With r2SCAN, we obtain for La2Cu2In (Cmmm, #65) an unscreened Drude plasma energy of 3.89 eV, a smallest principal Drude plasma energy ħω_p of 3.02 eV, a lowest bulk plasmon energy of 10.59 eV, a negative of the ratio of the real to the imaginary part of the permittivity at 633 nm of 0.17, an αs (opaque sample) of 40 % and a luminous transmittance T_lum for a 10 nm thin film of 28 %. Calculations on Mg5ZnIn (P4/mmm, #123) with r2SCAN yield an unscreened Drude plasma energy of 7.07 eV, a smallest principal Drude plasma energy ħω_p of 6.97 eV, a lowest bulk plasmon energy of 11.22 eV, a negative of the ratio of the real to the imaginary part of the permittivity at 633 nm of 1.5, an αs (opaque sample) of 19 % and a luminous transmittance T_lum for a 10 nm thin film of 19 %. With r2SCAN, we obtain for Ti2Cu2Au (P4/mbm, #127) an unscreened Drude plasma energy of 3.38 eV, a smallest principal Drude plasma energy ħω_p of 2.15 eV, a lowest bulk plasmon energy of 13.46 eV, an αs (opaque sample) of 45 %, a luminous transmittance T_lum for a 10 nm thin film of 19 % and a spectral width of the hyperbolic regime of 0.00 eV. With r2SCAN, we obtain for Y4Pt2Ga5 (P2/m, #10) an unscreened Drude plasma energy of 4.19 eV, a smallest principal Drude plasma energy ħω_p of 3.35 eV, a lowest bulk plasmon energy of 13.97 eV, a negative of the ratio of the real to the imaginary part of the permittivity at 633 nm of 0.39, an αs (opaque sample) of 36 % and a luminous transmittance T_lum for a 10 nm thin film of 29 %. With r2SCAN, we obtain for La2PdAu3Ga4 (P-4m2, #115) an unscreened Drude plasma energy of 4.22 eV, a smallest principal Drude plasma energy ħω_p of 2.17 eV, a lowest bulk plasmon energy of 12.74 eV, a negative of the ratio of the real to the imaginary part of the permittivity at 633 nm of 0.33, an αs (opaque sample) of 37 % and a luminous transmittance T_lum for a 10 nm thin film of 31 %. Calculations on Sc5Mg2RuRh2 (P4/mbm, #127) with r2SCAN yield an unscreened Drude plasma energy of 1.89 eV, a smallest principal Drude plasma energy ħω_p of 1.42 eV, a lowest bulk plasmon energy of 11.85 eV, a negative of the ratio of the real to the imaginary part of the permittivity at 633 nm of 0.31, an αs (opaque sample) of 40 % and a luminous transmittance T_lum for a 10 nm thin film of 28 %. With r2SCAN, we obtain for ScGaSi (C2/m, #12) an unscreened Drude plasma energy of 3.43 eV, a smallest principal Drude plasma energy ħω_p of 3.10 eV, a lowest bulk plasmon energy of 15.50 eV, a negative of the ratio of the real to the imaginary part of the permittivity at 633 nm of 0.04, an αs (opaque sample) of 40 % and a luminous transmittance T_lum for a 10 nm thin film of 20 %. Calculations on AgZn5 (Amm2, #38) with r2SCAN yield an unscreened Drude plasma energy of 7.93 eV, a smallest principal Drude plasma energy ħω_p of 7.77 eV, a lowest bulk plasmon energy of 11.90 eV, a negative of the ratio of the real to the imaginary part of the permittivity at 633 nm of 0.35, an αs (opaque sample) of 24 % and a luminous transmittance T_lum for a 10 nm thin film of 9 %. With r2SCAN, we obtain for Sr5Pt2Ga5 (C2/m) an unscreened Drude plasma energy of 3.21 eV, a smallest principal Drude plasma energy ħω_p of 2.27 eV, a lowest bulk plasmon energy of 11.16 eV, a negative of the ratio of the real to the imaginary part of the permittivity at 633 nm of 0.71, an αs (opaque sample) of 37 % and a luminous transmittance T_lum for a 10 nm thin film of 43 %. Calculations on CaAu2Sb (Fm-3m) with r2SCAN yield an unscreened Drude plasma energy of 6.40 eV, a lowest bulk plasmon energy of 12.32 eV, a negative of the ratio of the real to the imaginary part of the permittivity at 633 nm of 0.99, an αs (opaque sample) of 31 %, a luminous transmittance T_lum for a 10 nm thin film of 35 % and a mean imaginary part of the interband dielectric function from 800 to 2500 nm of 29. With r2SCAN, we obtain for Eu2Pt2O7 (Fd-3m) an unscreened Drude plasma energy of 0.65 eV, an αs (opaque sample) of 77 %, a luminous transmittance T_lum for a 10 nm thin film of 80 % and a mean imaginary part of the interband dielectric function from 800 to 2500 nm of 1.4. Calculations on Zr2FeCo (P4/mmm, #123) with r2SCAN yield an unscreened Drude plasma energy of 4.93 eV, a smallest principal Drude plasma energy ħω_p of 4.74 eV, a lowest bulk plasmon energy of 16.53 eV, an αs (opaque sample) of 46 %, a luminous transmittance T_lum for a 10 nm thin film of 22 % and a spectral width of the hyperbolic regime of 0.00 eV.